DFT results

Within HSE06, a potassium interstitial in B4 C1 [#8] (remark: this charge state isn't settled) is found to have a nearest-neighbor K-C distance (charge state +1) of 2.21 Å, a nearest-neighbor K-C distance (charge state -1) of 2.24 Å and a nearest-neighbor K-C distance (charge state -2) of 2.23 Å.